With CHGNet 0.3.0 (machine-learned potential), we obtain for ZnSiO₃ (zinc metasilicate) in C2/m (biaxial ε∥ = -1.6%, (010) plane) a ΔE vs. the undeformed cell of 4.800 meV/atom and an average in-plane stress (tensile positive) of -5.012 GPa.

Calculations on Fe₂GeO in Cmmm with PBEsol yield an average DOS within approximately ±0.2 eV of the Fermi level of 0.748 states/eV per atom, an average vF of 2.592 10⁵ m/s, a spin polarization near the Fermi level of -37.37 % and a largest atomic spin magnetic moment of 2.445 Bohr magnetons.